Computed values

Zn segregated at the Σ9 (114)[1-10] symmetric tilt grain boundary in fcc Cu, Cu substitutional site, 3.6 Å off the boundary plane, 1 solute/1.08 nm² | DFT (r2SCAN) (remark: this method missed its lab check) | segregation energy from a substitutional site in bulk Cu (negative if bound): -0.02 eV
Mo segregant at the N-terminated Cu(111)/WC-type TaN(0001) coincidence interface, substitutional at the most loosely packed Cu site, 0.66 nm² per solute, 4:3 supercell matching, rotation 30°, in-plane strain in TaN of -0.6% and -0.6% | DFT (r2SCAN) (remark: not checked against measurements; an idealized interface, with no sites tried inside the TaN; the two sides sheared, so it depends on the coverage) | segregation energy from a substitutional site in bulk Cu (negative if bound): 0.02 eV
silicon at the coincidence-lattice interface between the (001) faces of Cu and TiN, 1 solute per 0.83 nm², 13:9 surface unit cell match, twist angle 33.7°, TiN strain 1.5% and 1.5% | DFT (PBEsol) (remark: not checked against measurements; an idealized interface, with no sites tried inside the TiN) | segregation energy from a substitutional site in bulk Cu (negative if bound) (most stable site): -0.28 eV